Computed values

According to r2SCAN+D3(BJ), WPd₂ (space group Immm) (+2% isotropic strain within the (001) plane) has a D(E) averaged from about 0.2 eV below to about 0.2 eV above EF of 0.542 states/eV per atom, a mean carrier speed at the Fermi energy of 5.375 10⁵ m/s, a strain-induced change in total energy of 18.41 meV/atom and an average in-plane normal stress (+ tensile, − compressive) of 9.778 GPa.